Computed values

Compound & Space group & Case & Method & Result \\
\hline
C5 Nb2 Si3 & I4̄m2 & (001) plane strained biaxially by -2.4% & r2SCAN meta-GGA & N(E) within ~0.2 eV of EF 0.249 states/eV per atom; strain energy Es 16.04 meV atom⁻¹; average in-plane stress (σxx + σyy)/2 (tensile > 0) -9.091 GPa \\
Ta4Nb3W & P4/mmm & - & GGA-PBEsol & N(E) within ~0.2 eV of EF 1.220 states/eV per atom \\
A15 V₃Sn & Pm3̄n & uniaxially strained by -2.4% along [111] & BEEF-vdW & N(E) within ~0.2 eV of EF 1.548 states/eV per atom; strain energy Es -0.130 meV atom⁻¹; uniaxial normal stress (compression negative) -0.658 GPa \\
rock-salt CdTe & Fm-3m & +0.75% biaxial strain in the (110) plane & r2SCAN meta-GGA & N(E) within ~0.2 eV of EF 0.417 states/eV per atom; mean Fermi speed 5.012 10⁵ m/s; strain energy Es 0.605 meV atom⁻¹; average in-plane stress (σxx + σyy)/2 (tensile > 0) 0.626 GPa \\